First-principles data

Compound & Symmetry & Theory & Result \\
\hline
AgZn2MnS4 & I-42m & r2SCAN & absolute value of eQV_zz/h at the sulfur nucleus 1.91 MHz; highest S NQR frequency 0.960 MHz \\
PRuY & P-62m & r2SCAN & N(E_F) 0.27 per eV per atom \\